Relaxed structures from a DFT study of Cr on Ga's site at the threading edge (a-type) dislocation in GaN (P63mc)

They can include metastable forms and reference structures, such as a clean host or a free molecule. Learned potentials proposed many of the starting structures, and made any amorphous part.

The defect in the dipole's cell (CrGa339N340, charge -1, net moment 2 μB), relaxed in r2SCAN:
680
Lattice="27.1075 0 -0.0001 1.6682 27.6389 -0.0003 0 0 10.3674" pbc="T T T"
Ga 19.476 0.16 0
Ga 22.827 0.185 0.002
Ga 16.093 0.305 0
Ga 26.235 0.365 0.004
Ga 12.691 0.514 0.001
Ga 2.542 0.56 0.003
Ga 5.938 0.709 0.002
Ga 9.3 0.693 0.002
Ga 21.151 2.887 -0.001
Ga 24.473 2.949 0
Ga 0.743 3.108 0.001
Ga 4.164 3.311 0.001
Ga 11.084 3.292 -0.001
Ga 7.626 3.473 0.002
Ga 27.405 8.545 -0.001
Ga 14.95 8.561 -0.001
Ga 13.768 17.238 -0.001
Ga 4.541 17.361 0.001
Ga 7.631 17.419 0.001
Ga 10.719 17.376 0.001
Ga 26.924 19.92 0
Ga 2.915 20.072 0.001
Ga 12.338 20.105 0.001
Ga 6.055 20.162 0.001
Ga 9.204 20.173 0.001
Ga 28.244 22.723 0.004
Ga 4.388 22.855 0.001
Ga 7.632 22.914 0.001
Ga 10.873 22.891 0
Ga 22.831 25.011 0.007
Ga 19.368 25.159 0
Ga 26.289 25.241 0.011
Ga 15.952 25.386 -0.001
Ga 2.597 25.465 0.002
Ga 5.955 25.6 0.001
Ga 9.274 25.636 0.001
Ga 12.592 25.56 0
Ga 24.951 22.407 0.054
N 23.858 19.759 1.848
N 18.035 8.429 1.947
N 21.164 8.375 1.947
N 24.3 8.417 1.947
N 14.944 8.576 1.947
N 27.409 8.556 1.946
N 3.327 8.791 1.939
N 11.927 8.792 1.939
N 6.149 9.189 1.89
N 9.108 9.187 1.891
N 19.637 11.176 1.936
N 22.704 11.162 1.935
N 16.605 11.325 1.94
N 25.754 11.281 1.937
N 1.636 11.526 1.939
N 13.615 11.54 1.94
N 4.575 11.819 1.924
N 10.683 11.824 1.925
N 7.63 11.94 1.92
N 21.169 13.908 1.917
N 24.204 13.984 1.922
N 18.168 14.063 1.93
N 15.194 14.299 1.938
N 27.163 14.276 1.938
N 3.039 14.509 1.935
N 12.219 14.526 1.936
N 6.088 14.65 1.934
N 9.174 14.656 1.935
N 22.676 16.604 1.874
N 19.708 16.764 1.91
N 25.58 17.028 1.938
N 16.767 17.055 1.935
N 1.485 17.227 1.938
N 13.772 17.258 1.94
N 4.537 17.37 1.941
N 7.631 17.426 1.942
N 10.724 17.388 1.942
N 21.248 19.42 1.886
N 18.418 19.794 1.924
N 26.943 19.934 1.938
N 15.411 19.984 1.939
N 2.922 20.074 1.946
N 12.331 20.112 1.946
N 6.057 20.162 1.948
N 9.203 20.175 1.948
N 19.472 0.142 1.97
N 22.82 0.169 1.971
N 16.094 0.276 1.967
N 26.245 0.35 1.967
N 2.546 0.531 1.967
N 12.692 0.485 1.966
N 5.94 0.689 1.972
N 9.301 0.674 1.971
N 17.839 2.911 1.963
N 21.147 2.873 1.963
N 24.471 2.929 1.965
N 0.749 3.085 1.965
N 14.488 3.052 1.965
N 4.167 3.28 1.97
N 11.084 3.262 1.969
N 7.627 3.465 1.983
N 19.53 5.619 1.957
N 22.783 5.619 1.957
N 16.269 5.701 1.959
N 26.061 5.703 1.96
N 2.285 5.872 1.964
N 12.963 5.867 1.964
N 5.702 6.149 1.976
N 9.555 6.144 1.975
N 20.785 22.321 1.964
N 25.01 22.534 1.951
N 17.402 22.595 1.955
N 28.255 22.711 1.956
N 4.393 22.843 1.956
N 14.119 22.777 1.955
N 7.633 22.904 1.956
N 10.871 22.882 1.956
N 22.814 25 1.981
N 19.366 25.128 1.971
N 26.318 25.266 1.969
N 2.609 25.441 1.962
N 15.949 25.359 1.962
N 12.592 25.541 1.963
N 5.96 25.581 1.963
N 9.275 25.619 1.964
Ga 22.696 18.369 2.519
Ga 25.447 18.919 2.547
Ga 19.488 1.995 2.592
Ga 22.815 2.018 2.593
Ga 16.137 2.12 2.592
Ga 26.196 2.178 2.594
Ga 12.746 2.325 2.595
Ga 2.494 2.364 2.598
Ga 5.922 2.545 2.6
Ga 9.325 2.532 2.599
Ga 21.155 4.715 2.592
Ga 17.882 4.754 2.591
Ga 24.438 4.769 2.592
Ga 0.657 4.915 2.594
Ga 14.578 4.89 2.592
Ga 4.051 5.113 2.599
Ga 11.199 5.099 2.597
Ga 7.629 5.328 2.637
Ga 16.441 7.541 2.593
Ga 19.583 7.46 2.592
Ga 22.745 7.459 2.592
Ga 25.9 7.54 2.593
Ga 1.908 7.692 2.595
Ga 13.344 7.692 2.594
Ga 4.921 7.91 2.595
Ga 10.333 7.905 2.595
Ga 21.168 10.21 2.589
Ga 18.081 10.266 2.591
Ga 24.262 10.253 2.59
Ga 15.042 10.419 2.592
Ga 27.322 10.396 2.592
Ga 3.207 10.632 2.589
Ga 12.049 10.634 2.589
Ga 6.128 10.978 2.589
Ga 9.13 10.978 2.589
Ga 19.634 13 2.584
Ga 22.707 12.987 2.582
Ga 25.759 13.114 2.586
Ga 16.617 13.163 2.588
Ga 1.619 13.375 2.587
Ga 13.636 13.386 2.588
Ga 4.596 13.63 2.591
Ga 10.664 13.636 2.591
Ga 7.631 13.739 2.591
Ga 21.16 15.713 2.568
Ga 24.235 15.8 2.574
Ga 18.164 15.891 2.581
Ga 15.209 16.145 2.587
Ga 27.148 16.132 2.584
Ga 3.043 16.338 2.59
Ga 12.214 16.354 2.591
Ga 6.094 16.469 2.592
Ga 9.168 16.474 2.593
Ga 19.743 18.575 2.566
Ga 16.855 18.901 2.585
Ga 1.405 19.063 2.588
Ga 13.836 19.094 2.589
Ga 4.505 19.2 2.59
Ga 10.751 19.217 2.591
Ga 7.63 19.254 2.592
Ga 22.187 20.997 2.558
Ga 18.973 21.568 2.575
Ga 15.703 21.801 2.581
Ga 26.624 21.759 2.55
Ga 2.791 21.904 2.583
Ga 12.465 21.942 2.587
Ga 6.022 21.994 2.59
Ga 9.243 22.007 2.59
Ga 21.054 24.163 2.586
Ga 24.64 24.249 2.569
Ga 17.596 24.419 2.585
Ga 28.056 24.525 2.582
Ga 14.227 24.608 2.588
Ga 4.31 24.673 2.589
Ga 7.622 24.74 2.591
Ga 10.914 24.718 2.59
Ga 22.82 26.875 2.591
Ga 19.426 26.979 2.59
Ga 26.241 27.078 2.588
Ga 16.017 27.195 2.591
Ga 2.545 27.266 2.593
Ga 5.937 27.42 2.594
Ga 12.629 27.384 2.593
Ga 9.283 27.465 2.594
Ga 7.627 8.459 2.719
N 22.708 18.338 4.445
N 16.448 7.535 4.538
N 19.584 7.46 4.54
N 22.743 7.461 4.539
N 25.894 7.539 4.538
N 1.891 7.683 4.533
N 13.363 7.679 4.534
N 4.888 7.884 4.524
N 10.369 7.878 4.524
N 7.628 8.166 4.512
N 21.166 10.2 4.531
N 24.267 10.241 4.531
N 18.074 10.252 4.532
N 15.034 10.399 4.533
N 27.332 10.377 4.532
N 3.217 10.612 4.529
N 12.04 10.613 4.53
N 6.144 10.935 4.507
N 9.116 10.934 4.507
N 19.622 12.98 4.52
N 22.712 12.97 4.519
N 16.601 13.141 4.528
N 25.779 13.088 4.523
N 1.638 13.35 4.53
N 13.619 13.361 4.531
N 4.613 13.606 4.524
N 10.649 13.611 4.524
N 7.632 13.717 4.52
N 21.152 15.686 4.495
N 24.256 15.768 4.503
N 18.152 15.869 4.516
N 15.196 16.12 4.53
N 27.164 16.104 4.529
N 3.059 16.317 4.531
N 12.203 16.334 4.532
N 6.102 16.453 4.531
N 9.165 16.459 4.531
N 19.741 18.552 4.485
N 16.859 18.876 4.528
N 25.478 18.88 4.509
N 1.418 19.045 4.536
N 13.835 19.077 4.536
N 4.513 19.19 4.538
N 7.634 19.247 4.539
N 10.751 19.208 4.539
N 22.213 21.063 4.518
N 18.988 21.576 4.548
N 26.681 21.741 4.524
N 15.708 21.803 4.547
N 2.801 21.906 4.544
N 12.468 21.945 4.547
N 6.025 21.999 4.547
N 9.246 22.011 4.547
N 24.624 24.343 4.547
N 19.486 2.021 4.558
N 22.818 2.049 4.558
N 16.134 2.149 4.556
N 26.198 2.215 4.556
N 2.496 2.4 4.561
N 12.743 2.356 4.56
N 5.925 2.569 4.57
N 9.323 2.554 4.569
N 21.156 4.731 4.55
N 17.884 4.77 4.551
N 24.438 4.79 4.551
N 0.653 4.94 4.552
N 14.583 4.909 4.552
N 4.048 5.14 4.562
N 11.204 5.124 4.561
N 7.63 5.338 4.595
N 21.05 24.198 4.566
N 17.597 24.446 4.554
N 14.227 24.629 4.553
N 28.063 24.561 4.554
N 4.315 24.696 4.554
N 10.915 24.735 4.553
N 7.625 24.757 4.553
N 22.82 26.91 4.567
N 19.422 27.013 4.56
N 26.242 27.129 4.556
N 16.014 27.227 4.557
N 2.55 27.306 4.558
N 5.941 27.448 4.56
N 12.626 27.409 4.559
N 9.284 27.487 4.56
Ga 21.293 19.411 5.117
Ga 19.475 0.164 5.184
Ga 22.824 0.197 5.187
Ga 16.095 0.303 5.184
Ga 26.244 0.382 5.19
Ga 12.692 0.513 5.184
Ga 2.543 0.562 5.187
Ga 5.938 0.709 5.186
Ga 9.3 0.693 5.185
Ga 17.84 2.929 5.182
Ga 21.149 2.89 5.183
Ga 24.474 2.953 5.184
Ga 0.746 3.114 5.185
Ga 14.489 3.076 5.182
Ga 4.165 3.312 5.184
Ga 11.084 3.292 5.183
Ga 7.626 3.473 5.185
Ga 19.532 5.627 5.181
Ga 22.783 5.629 5.181
Ga 16.275 5.709 5.179
Ga 26.057 5.715 5.179
Ga 2.277 5.885 5.176
Ga 12.97 5.875 5.174
Ga 5.702 6.176 5.173
Ga 9.552 6.169 5.171
Ga 18.036 8.422 5.182
Ga 21.164 8.372 5.181
Ga 24.3 8.414 5.181
Ga 27.405 8.546 5.183
Ga 14.95 8.561 5.183
Ga 3.318 8.771 5.182
Ga 11.936 8.77 5.182
Ga 6.179 9.134 5.162
Ga 9.078 9.131 5.162
Ga 19.633 11.165 5.18
Ga 22.708 11.154 5.179
Ga 16.598 11.309 5.181
Ga 25.764 11.269 5.181
Ga 1.645 11.508 5.179
Ga 13.607 11.518 5.18
Ga 4.593 11.793 5.177
Ga 10.664 11.796 5.178
Ga 7.63 11.917 5.176
Ga 21.168 13.897 5.173
Ga 18.16 14.048 5.176
Ga 24.218 13.972 5.175
Ga 15.182 14.277 5.179
Ga 27.176 14.259 5.176
Ga 3.054 14.491 5.182
Ga 12.203 14.504 5.182
Ga 6.093 14.636 5.182
Ga 9.166 14.641 5.182
Ga 22.683 16.605 5.151
Ga 19.715 16.754 5.168
Ga 16.765 17.033 5.176
Ga 25.584 17.012 5.166
Ga 1.489 17.213 5.184
Ga 13.767 17.239 5.183
Ga 4.54 17.361 5.185
Ga 7.63 17.419 5.185
Ga 10.719 17.376 5.185
Ga 23.861 19.664 5.229
Ga 18.453 19.77 5.179
Ga 26.927 19.921 5.188
Ga 15.429 19.969 5.182
Ga 2.916 20.071 5.187
Ga 12.337 20.106 5.185
Ga 6.054 20.162 5.186
Ga 9.204 20.173 5.185
Ga 20.829 22.324 5.165
Ga 17.423 22.604 5.172
Ga 28.254 22.728 5.188
Ga 14.129 22.786 5.18
Ga 4.384 22.855 5.185
Ga 7.63 22.914 5.185
Ga 10.874 22.891 5.183
Ga 22.822 25.03 5.196
Ga 19.373 25.155 5.184
Ga 26.324 25.311 5.202
Ga 15.955 25.383 5.183
Ga 2.603 25.469 5.188
Ga 5.956 25.6 5.185
Ga 9.274 25.636 5.185
Ga 12.593 25.559 5.183
Ga 25.181 22.671 5.286
N 21.249 19.418 7.03
N 12.692 0.485 7.15
N 17.84 2.91 7.147
N 21.147 2.872 7.147
N 24.471 2.928 7.148
N 0.748 3.083 7.149
N 14.488 3.052 7.148
N 19.53 5.619 7.141
N 22.783 5.619 7.141
N 16.27 5.701 7.143
N 26.061 5.702 7.143
N 2.284 5.872 7.148
N 12.963 5.867 7.148
N 18.035 8.429 7.131
N 21.164 8.375 7.13
N 24.3 8.417 7.13
N 14.944 8.576 7.131
N 27.409 8.556 7.13
N 3.327 8.791 7.122
N 11.927 8.792 7.122
N 6.149 9.189 7.074
N 9.108 9.187 7.074
N 19.636 11.176 7.12
N 22.704 11.162 7.119
N 16.605 11.325 7.124
N 25.754 11.282 7.121
N 1.636 11.526 7.122
N 13.615 11.54 7.123
N 4.575 11.818 7.108
N 10.683 11.824 7.109
N 7.63 11.94 7.104
N 21.169 13.908 7.103
N 24.204 13.985 7.105
N 18.169 14.063 7.113
N 15.194 14.299 7.122
N 27.162 14.276 7.12
N 3.039 14.509 7.119
N 12.219 14.526 7.12
N 6.088 14.65 7.118
N 9.174 14.656 7.118
N 22.674 16.605 7.064
N 19.71 16.766 7.093
N 25.579 17.034 7.113
N 16.767 17.055 7.118
N 1.485 17.225 7.122
N 13.772 17.258 7.124
N 4.537 17.37 7.125
N 7.631 17.426 7.126
N 10.724 17.388 7.126
N 18.418 19.794 7.112
N 23.87 19.772 7.144
N 26.938 19.922 7.121
N 15.411 19.983 7.123
N 2.922 20.074 7.129
N 12.331 20.112 7.129
N 6.057 20.162 7.132
N 9.203 20.175 7.132
N 20.77 22.327 7.134
N 25.036 22.534 7.102
N 17.395 22.598 7.132
N 28.254 22.707 7.132
N 4.392 22.843 7.138
N 14.117 22.777 7.137
N 7.633 22.904 7.139
N 10.87 22.882 7.139
N 2.608 25.439 7.146
N 15.947 25.36 7.145
N 12.591 25.541 7.146
N 5.959 25.58 7.147
N 9.275 25.619 7.147
N 19.473 0.14 7.154
N 22.82 0.167 7.155
N 16.093 0.277 7.15
N 26.243 0.347 7.152
N 2.545 0.53 7.15
N 5.94 0.689 7.155
N 9.3 0.674 7.155
N 4.166 3.28 7.154
N 11.084 3.262 7.153
N 7.627 3.465 7.167
N 5.702 6.149 7.159
N 9.555 6.144 7.159
N 22.812 24.993 7.167
N 19.363 25.129 7.153
N 26.314 25.26 7.157
Ga 22.683 18.369 7.718
Ga 19.489 1.994 7.776
Ga 22.815 2.016 7.778
Ga 16.137 2.121 7.776
Ga 26.195 2.176 7.781
Ga 12.745 2.326 7.779
Ga 2.493 2.364 7.782
Ga 5.922 2.544 7.784
Ga 9.325 2.532 7.783
Ga 21.156 4.714 7.776
Ga 17.883 4.754 7.775
Ga 24.438 4.769 7.776
Ga 0.657 4.914 7.778
Ga 14.578 4.89 7.776
Ga 4.051 5.113 7.783
Ga 11.199 5.1 7.781
Ga 7.628 5.328 7.82
Ga 16.441 7.54 7.777
Ga 19.583 7.46 7.776
Ga 22.745 7.459 7.776
Ga 25.9 7.54 7.777
Ga 1.908 7.692 7.779
Ga 13.344 7.692 7.778
Ga 4.921 7.91 7.779
Ga 10.333 7.905 7.779
Ga 21.168 10.21 7.773
Ga 18.081 10.266 7.775
Ga 24.262 10.253 7.774
Ga 15.042 10.419 7.775
Ga 27.322 10.396 7.775
Ga 3.207 10.632 7.773
Ga 12.049 10.634 7.773
Ga 6.128 10.978 7.773
Ga 9.13 10.978 7.773
Ga 19.633 13 7.769
Ga 22.708 12.988 7.766
Ga 25.758 13.114 7.771
Ga 16.617 13.164 7.771
Ga 1.618 13.374 7.771
Ga 13.636 13.386 7.772
Ga 4.596 13.63 7.775
Ga 10.664 13.636 7.775
Ga 7.631 13.739 7.775
Ga 21.159 15.712 7.757
Ga 24.237 15.801 7.759
Ga 18.165 15.892 7.764
Ga 15.209 16.145 7.77
Ga 27.147 16.131 7.769
Ga 3.044 16.336 7.776
Ga 12.214 16.354 7.775
Ga 6.094 16.469 7.776
Ga 9.168 16.474 7.776
Ga 19.75 18.578 7.75
Ga 16.854 18.899 7.771
Ga 25.466 18.902 7.798
Ga 1.409 19.059 7.776
Ga 13.835 19.093 7.774
Ga 4.506 19.2 7.776
Ga 10.751 19.217 7.775
Ga 7.63 19.254 7.776
Ga 22.092 20.992 7.788
Ga 18.953 21.574 7.76
Ga 26.642 21.739 7.773
Ga 15.698 21.802 7.764
Ga 2.792 21.903 7.774
Ga 12.463 21.942 7.77
Ga 6.022 21.993 7.774
Ga 9.242 22.007 7.773
Ga 21.044 24.165 7.777
Ga 24.626 24.239 7.796
Ga 17.592 24.42 7.77
Ga 28.057 24.52 7.774
Ga 14.226 24.609 7.772
Ga 4.311 24.672 7.775
Ga 7.622 24.74 7.775
Ga 10.914 24.719 7.774
Ga 22.82 26.873 7.779
Ga 19.425 26.98 7.774
Ga 26.239 27.073 7.786
Ga 16.017 27.196 7.775
Ga 2.545 27.265 7.779
Ga 5.936 27.42 7.778
Ga 12.629 27.384 7.776
Ga 9.283 27.465 7.778
Ga 7.628 8.459 7.903
N 22.758 18.392 9.632
N 19.487 2.018 9.742
N 22.819 2.042 9.742
N 16.133 2.15 9.74
N 26.194 2.205 9.741
N 2.495 2.399 9.744
N 12.743 2.357 9.743
N 21.156 4.729 9.734
N 17.884 4.77 9.734
N 24.438 4.787 9.734
N 0.652 4.936 9.736
N 14.583 4.91 9.736
N 4.048 5.14 9.745
N 11.203 5.124 9.745
N 16.448 7.536 9.722
N 19.585 7.459 9.723
N 22.743 7.46 9.723
N 25.894 7.538 9.722
N 1.89 7.681 9.717
N 13.364 7.679 9.718
N 4.888 7.883 9.708
N 10.369 7.878 9.708
N 7.629 8.166 9.696
N 21.167 10.2 9.715
N 24.267 10.241 9.715
N 18.076 10.254 9.716
N 15.035 10.399 9.717
N 27.332 10.376 9.715
N 3.218 10.609 9.713
N 12.04 10.613 9.714
N 6.145 10.935 9.691
N 9.117 10.934 9.691
N 19.628 12.988 9.705
N 22.712 12.97 9.703
N 16.603 13.14 9.711
N 25.778 13.087 9.707
N 1.641 13.344 9.714
N 13.62 13.361 9.715
N 4.615 13.604 9.707
N 10.65 13.611 9.708
N 7.633 13.716 9.704
N 21.171 15.706 9.682
N 24.26 15.767 9.685
N 18.155 15.868 9.699
N 15.198 16.119 9.714
N 27.172 16.089 9.712
N 3.063 16.313 9.715
N 12.204 16.333 9.716
N 6.103 16.453 9.715
N 9.165 16.459 9.715
N 19.757 18.548 9.671
N 25.485 18.83 9.743
N 16.862 18.874 9.712
N 1.425 19.036 9.72
N 13.836 19.077 9.72
N 4.516 19.189 9.722
N 7.635 19.247 9.723
N 10.751 19.207 9.722
N 22.061 21.065 9.712
N 18.945 21.585 9.729
N 26.728 21.736 9.714
N 15.696 21.804 9.73
N 2.813 21.908 9.73
N 12.464 21.945 9.73
N 6.03 21.999 9.73
N 9.246 22.011 9.731
N 17.59 24.449 9.739
N 14.225 24.63 9.737
N 28.064 24.557 9.738
N 4.316 24.697 9.738
N 10.914 24.735 9.737
N 7.625 24.758 9.737
N 19.419 27.016 9.743
N 26.235 27.097 9.748
N 16.012 27.229 9.74
N 2.549 27.304 9.741
N 5.941 27.449 9.743
N 12.625 27.41 9.743
N 9.284 27.487 9.744
N 5.925 2.569 9.754
N 9.322 2.555 9.753
N 7.63 5.338 9.779
N 21.033 24.201 9.752
N 24.614 24.28 9.753
N 22.819 26.903 9.752
Ga 6.179 9.133 10.345
Ga 9.078 9.131 10.345
Ga 22.707 16.644 10.329
Ga 21.311 19.399 10.344
Cr 23.883 19.889 10.279
Ga 17.841 2.929 10.366
Ga 14.489 3.077 10.366
Ga 19.533 5.627 10.364
Ga 22.783 5.628 10.364
Ga 16.275 5.709 10.362
Ga 26.057 5.713 10.363
Ga 2.276 5.883 10.359
Ga 12.97 5.876 10.358
Ga 5.701 6.176 10.356
Ga 9.552 6.169 10.355
Ga 18.037 8.424 10.365
Ga 21.165 8.373 10.365
Ga 24.299 8.413 10.365
Ga 3.318 8.77 10.365
Ga 11.936 8.77 10.366
Ga 19.635 11.169 10.363
Ga 22.707 11.155 10.363
Ga 16.599 11.309 10.365
Ga 25.764 11.268 10.364
Ga 1.646 11.505 10.363
Ga 13.607 11.518 10.364
Ga 4.594 11.792 10.361
Ga 10.664 11.796 10.361
Ga 7.63 11.916 10.36
Ga 21.176 13.91 10.356
Ga 18.161 14.049 10.36
Ga 24.218 13.975 10.358
Ga 15.183 14.276 10.362
Ga 27.179 14.253 10.36
Ga 3.054 14.489 10.365
Ga 12.204 14.504 10.366
Ga 6.094 14.636 10.366
Ga 9.167 14.641 10.366
Ga 19.717 16.754 10.351
Ga 16.767 17.032 10.36
Ga 25.593 17.004 10.359
Ga 1.489 17.209 10.365
Ga 18.46 19.77 10.356
Ga 15.431 19.968 10.366
Ga 20.768 22.329 10.357
Ga 17.403 22.607 10.36
Ga 14.123 22.786 10.364
